Simulation summary

DFT-LDA predicts that Ta2Li [P21/m] has a density of states within about 0.2 eV of the Fermi level of 1.015 states/eV per atom.

r2SCAN-L predicts that Al$_2$AgBa [R$\bar{3}$m] has a density of states within about 0.2 eV of the Fermi level of 0.786 states/eV per atom and a mean Fermi velocity of 4.070 10⁵ m/s.